Compound  Symmetry  Case  Method  Result
Sc$_3$Sb$_2$Te(001) slab  Immm  half a plane of ScTe termination above Sb  r2SCAN+rVV10  vertical relaxation of surface scandium (negative towards the centre of the slab) -0.42 Å; vertical relaxation of surface tellurium (negative towards the centre of the slab) 0.10 Å
C8H12Br2O4  P21/c  F on O's site, site 4e at 0.45 0.14 0.26  r2SCAN+rVV10 with HSE06 band edges  trap level E$_t$ − E$_v$ (0/+) 2.31 eV; trap depth E$_c$ − E$_t$ (0/+) 3.37 eV; trap level E$_t$ − E$_v$ (−/0) 3.68 eV; trap depth E$_c$ − E$_t$ (−/0) 2.01 eV
Sc$_2$ZrO(110) slab  Cmmm  half a plane of Zr termination above Sc  r2SCAN  workfunction 3.52 eV
hexagonal Ga$_2$S$_3$  -  Si$_{Ga}$ defect, on the 6a site, fractional coordinates 0.02, 0.36, 0.66  r2SCAN with HSE06 band edges  N$_{unpaired}$ (q = +1) 0.00; N$_{unpaired}$ (q = 0) 1; N$_{unpaired}$ (q = -1) 0.00